First-principles data

OsAl [Pm-3m], vacancy-mediated migration of Li, occupying the Os lattice site, associated with a missing Os atom
functional: DFT (r2SCAN)
remark: not checked against measurements; an upper bound; activation energies built on it missed their lab check
3D migration barrier: 2.97 eV
maximum saddle-point energy of the dopant-moving jumps, with the lowest dopant–vacancy pair as zero: 1.19 eV